[DFT-PBE] orthorhombic TaNbO5 [Pmm2]: electron band mass = 0.72 m0
[rev-vdW-DF2] β-GeBr4, at a pressure of 1 GPa: electron band mass = 0.69 m0
[DFT-PBE] cubic K2SiF6, -0.8% [001] uniaxial strain: electron band mass = 0.58 m0
[DFT-PBEsol] cubic Cs2LiBiBr6 [Fm-3m], +1% [111] uniaxial strain, lateral dimensions fixed (remark: doubtful): electron band mass = 0.48 m0
[DFT (LDA)] monoclinic Ge4SSe2Te [Pm], +3.6% [100] uniaxial strain: electron band mass = 0.26 m0
[optB88-vdW] trigonal MgCdTe2 [P3m1], at a pressure of 8 GPa: electron band mass = 0.14 m0
[DFT (LDA)] orthorhombic Ta2O5 [Cmmm], biaxial ε_∥ = -1.6%, (001) plane (remark: doubtful): electron band mass = 0.37 m0
[DFT-PBE] triclinic Zn4SiGe3N8 [P1], +2.4% [010] uniaxial strain: electron band mass = 0.21 m0
[DFT-PBEsol] beta-Ge3N4 [P63/m], +1.2% uniaxial strain along [1-100]: electron band mass = 0.25 m0
[GLLB-SC] orthorhombic ZnInAlO4 [Imma], -4.5% [010] uniaxial strain: electron band mass = 0.32 m0
[PBE+D3(BJ)] orthorhombic MgZn2O3 [Cmc2_1], biaxial ε_∥ = -3%, (001) plane: electron band mass = 0.23 m0
[DFT-PBEsol] Sn2S3Se [Imm2], +2.4% uniaxial strain along [100], other dimensions held: electron band mass = 0.39 m0